HISS predicts that a Ge dangling bond (backed by two Ge and one Si) with added Cl near the interface of SiO2 on relaxed Si0.25Ge0.75(001) (depth in Si0.25Ge0.75 = 0.5 Å, relative to interface 2) (remark: one site in one model; the site was built around H, so may be tight; a lower structure may be missing; not checked against measurements) has a dissociation energy for release of a free Cl atom, defect charge q = 0 in both initial and final states of 3.32 eV, a binding energy (BE) relative to gas-phase atomic Cl (EF − E_VBM = 0 in Si0.25Ge0.75, positive means bound) of 3.32 eV, a BE w.r.t. free Cl atom (positive = bound, midgap EF in Si0.25Ge0.75) of 3.07 eV and a Cl binding energy relative to the gas-phase atom (positive when bound, electron chemical potential at the Si0.25Ge0.75 CBM) of 2.51 eV.
HISS gives a near-interface Ga dangling bond (three N neighbours) with an extra Cl, SiO2 on polar-face Al0.25Ga0.75N (in Al0.25Ga0.75N, 0.6 Å from the metal-polar Al0.25Ga0.75N(0001)/SiO2 interface (no. 1)) (remark: one site in one model; the site was built around H, so may be tight; a lower structure may be missing; the passivant doesn't stay bonded at the defect; the defect moves or rebonds away from this site; not checked against measurements) a dissociation energy for release of a free Cl atom, defect charge q = 0 in both initial and final states of 3.84 eV, a binding energy (BE) relative to gas-phase atomic Cl (EF − E_VBM = 0 in Al0.25Ga0.75N, positive means bound) of 0.27 eV, a BE w.r.t. free Cl atom (positive = bound, midgap EF in Al0.25Ga0.75N) of 2.57 eV and a Cl binding energy relative to the gas-phase atom (positive when bound, electron chemical potential at the Al0.25Ga0.75N CBM) of 3.49 eV.